Computed values

Sc9HfZr2 (Immm) / vdW-DF-C09 (remark: doubtful: it includes the strain energy of another functional's geometry) / energy relative to the composition-weighted average of Sc3Zr and Sc3Hf in their I4/mmm forms: 0.115 meV/atom